{"formula": "an isolated pair of neutral B and Cr atoms", "case": "lowest electronic state found, classical scattering by the repulsive part of the potential, by centre-of-mass energy", "xc": "scalar-relativistic MP2", "remark": "not checked against measurements", "transport cross-section σ_tr at E = 100 eV [Å²]": 1.78, "transport cross-section σ_tr at E = 300 eV [Å²]": 1.00, "transport cross-section σ_tr at E = 1000 eV [Å²]": 0.426, "transport cross-section σ_tr at E = 3000 eV [Å²]": 0.169}
{"formula": "isolated O⁰–Zn⁰ atom pair", "case": "lowest electronic state found, classical scattering by the repulsive part of the potential, by centre-of-mass energy", "xc": "scalar-relativistic ωB97M-V", "remark": "not checked against measurements", "transport cross-section σ_tr at E = 100 eV [Å²]": 2.24, "transport cross-section σ_tr at E = 300 eV [Å²]": 1.27, "transport cross-section σ_tr at E = 1000 eV [Å²]": 0.618, "transport cross-section σ_tr at E = 3000 eV [Å²]": 0.279}
{"formula": "isolated B⁰–Ag⁰ atom pair", "case": "lowest electronic state found, classical scattering by the repulsive part of the potential, by centre-of-mass energy", "xc": "scalar-relativistic r²SCAN", "remark": "not checked against measurements", "transport cross-section σ_tr at E = 100 eV [Å²]": 2.35, "transport cross-section σ_tr at E = 300 eV [Å²]": 1.39, "transport cross-section σ_tr at E = 1000 eV [Å²]": 0.643, "transport cross-section σ_tr at E = 3000 eV [Å²]": 0.277}
{"formula": "isolated K⁰–Se⁰ atom pair", "case": "lowest electronic state found, classical scattering by the repulsive part of the potential, by centre-of-mass energy", "xc": "scalar-relativistic CCSD(T)", "remark": "not checked against measurements", "transport cross-section σ_tr at E = 100 eV [Å²]": 4.04, "transport cross-section σ_tr at E = 300 eV [Å²]": 2.37, "transport cross-section σ_tr at E = 1000 eV [Å²]": 1.14}
{"formula": "isolated Rh⁰–Ir⁰ atom pair", "case": "lowest electronic state found, classical scattering by the repulsive part of the potential, by centre-of-mass energy", "xc": "scalar-relativistic LDA", "remark": "not checked against measurements", "transport cross-section σ_tr at E = 100 eV [Å²]": 4.83, "transport cross-section σ_tr at E = 300 eV [Å²]": 3.32, "transport cross-section σ_tr at E = 1000 eV [Å²]": 2.00, "transport cross-section σ_tr at E = 3000 eV [Å²]": 1.14}
{"formula": "isolated Al⁰–Mo⁰ atom pair", "case": "lowest electronic state found, classical scattering by the repulsive part of the potential, by centre-of-mass energy", "xc": "scalar-relativistic MP2", "remark": "not checked against measurements", "transport cross-section σ_tr at E = 100 eV [Å²]": 3.72}
{"formula": "an isolated pair of neutral B and Ir atoms", "case": "lowest electronic state found, classical scattering by the repulsive part of the potential, by centre-of-mass energy", "xc": "scalar-relativistic CCSD(T)", "remark": "not checked against measurements", "transport cross-section σ_tr at E = 100 eV [Å²]": 2.50, "transport cross-section σ_tr at E = 300 eV [Å²]": 1.50, "transport cross-section σ_tr at E = 1000 eV [Å²]": 0.728, "transport cross-section σ_tr at E = 3000 eV [Å²]": 0.334}
{"formula": "an isolated pair of neutral Sc and Au atoms", "case": "lowest electronic state found, classical scattering by the repulsive part of the potential, by centre-of-mass energy", "xc": "scalar-relativistic ωB97M-V", "remark": "not checked against measurements", "transport cross-section σ_tr at E = 100 eV [Å²]": 4.36, "transport cross-section σ_tr at E = 300 eV [Å²]": 2.77, "transport cross-section σ_tr at E = 1000 eV [Å²]": 1.56, "transport cross-section σ_tr at E = 3000 eV [Å²]": 0.829}
{"formula": "isolated O⁰–Mo⁰ atom pair", "case": "lowest electronic state found, classical scattering by the repulsive part of the potential, by centre-of-mass energy", "xc": "scalar-relativistic CCSD(T)", "remark": "not checked against measurements", "transport cross-section σ_tr at E = 100 eV [Å²]": 2.49, "transport cross-section σ_tr at E = 300 eV [Å²]": 1.57, "transport cross-section σ_tr at E = 1000 eV [Å²]": 0.797}
{"formula": "isolated P⁰–Cs⁰ atom pair", "case": "lowest electronic state found, classical scattering by the repulsive part of the potential, by centre-of-mass energy", "xc": "scalar-relativistic MP2", "remark": "not checked against measurements", "transport cross-section σ_tr at E = 100 eV [Å²]": 4.75, "transport cross-section σ_tr at E = 300 eV [Å²]": 2.76, "transport cross-section σ_tr at E = 1000 eV [Å²]": 1.35}
{"formula": "an isolated pair of neutral Na and Ru atoms", "case": "lowest electronic state found, classical scattering by the repulsive part of the potential, by centre-of-mass energy", "xc": "scalar-relativistic PBE0", "remark": "not checked against measurements", "transport cross-section σ_tr at E = 100 eV [Å²]": 3.39, "transport cross-section σ_tr at E = 300 eV [Å²]": 1.96, "transport cross-section σ_tr at E = 1000 eV [Å²]": 0.969, "transport cross-section σ_tr at E = 3000 eV [Å²]": 0.459}
{"formula": "isolated K⁰–Ti⁰ atom pair", "case": "lowest electronic state found, classical scattering by the repulsive part of the potential, by centre-of-mass energy", "xc": "scalar-relativistic r²SCAN", "remark": "not checked against measurements", "transport cross-section σ_tr at E = 100 eV [Å²]": 3.45, "transport cross-section σ_tr at E = 300 eV [Å²]": 1.95, "transport cross-section σ_tr at E = 1000 eV [Å²]": 0.956, "transport cross-section σ_tr at E = 3000 eV [Å²]": 0.433}
{"formula": "an isolated pair of neutral Sc and Ir atoms", "case": "lowest electronic state found, classical scattering by the repulsive part of the potential, by centre-of-mass energy", "xc": "scalar-relativistic ωB97M-V", "remark": "not checked against measurements", "transport cross-section σ_tr at E = 100 eV [Å²]": 4.01, "transport cross-section σ_tr at E = 300 eV [Å²]": 2.64, "transport cross-section σ_tr at E = 1000 eV [Å²]": 1.51, "transport cross-section σ_tr at E = 3000 eV [Å²]": 0.809}
{"formula": "isolated F⁰–Y⁰ atom pair", "case": "lowest electronic state found, classical scattering by the repulsive part of the potential, by centre-of-mass energy", "xc": "scalar-relativistic r²SCAN", "remark": "not checked against measurements", "transport cross-section σ_tr at E = 100 eV [Å²]": 2.74, "transport cross-section σ_tr at E = 300 eV [Å²]": 1.67, "transport cross-section σ_tr at E = 1000 eV [Å²]": 0.834, "transport cross-section σ_tr at E = 3000 eV [Å²]": 0.374}
{"formula": "an isolated pair of neutral Y and Hg atoms", "case": "lowest electronic state found, classical scattering by the repulsive part of the potential, by centre-of-mass energy", "xc": "scalar-relativistic PBE0", "remark": "not checked against measurements", "transport cross-section σ_tr at E = 100 eV [Å²]": 5.42, "transport cross-section σ_tr at E = 300 eV [Å²]": 3.47, "transport cross-section σ_tr at E = 1000 eV [Å²]": 2.01, "transport cross-section σ_tr at E = 3000 eV [Å²]": 1.11}
{"formula": "an isolated pair of neutral Ar and Ga atoms", "case": "lowest electronic state found, classical scattering by the repulsive part of the potential, by centre-of-mass energy", "xc": "scalar-relativistic Hartree-Fock", "remark": "not checked against measurements", "transport cross-section σ_tr at E = 100 eV [Å²]": 3.65, "transport cross-section σ_tr at E = 300 eV [Å²]": 2.04, "transport cross-section σ_tr at E = 1000 eV [Å²]": 1.03, "transport cross-section σ_tr at E = 3000 eV [Å²]": 0.501}
{"formula": "isolated Cr⁰–Se⁰ atom pair", "case": "lowest electronic state found, classical scattering by the repulsive part of the potential, by centre-of-mass energy", "xc": "scalar-relativistic CCSD(T)", "remark": "not checked against measurements", "transport cross-section σ_tr at E = 100 eV [Å²]": 3.82, "transport cross-section σ_tr at E = 300 eV [Å²]": 2.35, "transport cross-section σ_tr at E = 1000 eV [Å²]": 1.21}
{"formula": "isolated Ti⁰–Kr⁰ atom pair", "case": "lowest electronic state found, classical scattering by the repulsive part of the potential, by centre-of-mass energy", "xc": "scalar-relativistic CCSD(T)", "remark": "not checked against measurements", "transport cross-section σ_tr at E = 100 eV [Å²]": 4.24, "transport cross-section σ_tr at E = 300 eV [Å²]": 2.50, "transport cross-section σ_tr at E = 1000 eV [Å²]": 1.25}
{"formula": "isolated Lu⁰–W⁰ atom pair", "case": "lowest electronic state found, classical scattering by the repulsive part of the potential, by centre-of-mass energy", "xc": "scalar-relativistic ωB97M-V", "remark": "not checked against measurements", "transport cross-section σ_tr at E = 100 eV [Å²]": 5.00, "transport cross-section σ_tr at E = 300 eV [Å²]": 3.39, "transport cross-section σ_tr at E = 1000 eV [Å²]": 2.07, "transport cross-section σ_tr at E = 3000 eV [Å²]": 1.24}
{"formula": "isolated K⁰–Sb⁰ atom pair", "case": "lowest electronic state found, classical scattering by the repulsive part of the potential, by centre-of-mass energy", "xc": "scalar-relativistic Hartree-Fock", "remark": "not checked against measurements", "transport cross-section σ_tr at E = 100 eV [Å²]": 4.92, "transport cross-section σ_tr at E = 300 eV [Å²]": 2.85, "transport cross-section σ_tr at E = 1000 eV [Å²]": 1.43, "transport cross-section σ_tr at E = 3000 eV [Å²]": 0.702}
{"formula": "isolated Si⁰–Cu⁰ atom pair", "case": "lowest electronic state found, classical scattering by the repulsive part of the potential, by centre-of-mass energy", "xc": "scalar-relativistic PBE0", "remark": "not checked against measurements", "transport cross-section σ_tr at E = 100 eV [Å²]": 2.85, "transport cross-section σ_tr at E = 300 eV [Å²]": 1.74, "transport cross-section σ_tr at E = 1000 eV [Å²]": 0.877, "transport cross-section σ_tr at E = 3000 eV [Å²]": 0.408}
{"formula": "an isolated pair of neutral Li and Y atoms", "case": "lowest electronic state found, classical scattering by the repulsive part of the potential, by centre-of-mass energy", "xc": "scalar-relativistic CCSD(T)", "remark": "not checked against measurements; less sure, as one determinant describes the pair poorly", "transport cross-section σ_tr at E = 100 eV [Å²]": 2.10, "transport cross-section σ_tr at E = 300 eV [Å²]": 1.04, "transport cross-section σ_tr at E = 1000 eV [Å²]": 0.429, "transport cross-section σ_tr at E = 3000 eV [Å²]": 0.156}
{"formula": "isolated W⁰–Re⁰ atom pair", "case": "lowest electronic state found, classical scattering by the repulsive part of the potential, by centre-of-mass energy", "xc": "scalar-relativistic PBE0", "remark": "not checked against measurements", "transport cross-section σ_tr at E = 100 eV [Å²]": 4.96, "transport cross-section σ_tr at E = 300 eV [Å²]": 3.46, "transport cross-section σ_tr at E = 1000 eV [Å²]": 2.13, "transport cross-section σ_tr at E = 3000 eV [Å²]": 1.27}
{"formula": "isolated W⁰–Bi⁰ atom pair", "case": "lowest electronic state found, classical scattering by the repulsive part of the potential, by centre-of-mass energy", "xc": "scalar-relativistic ωB97M-V", "remark": "not checked against measurements", "transport cross-section σ_tr at E = 100 eV [Å²]": 6.13, "transport cross-section σ_tr at E = 300 eV [Å²]": 3.98, "transport cross-section σ_tr at E = 1000 eV [Å²]": 2.33, "transport cross-section σ_tr at E = 3000 eV [Å²]": 1.35}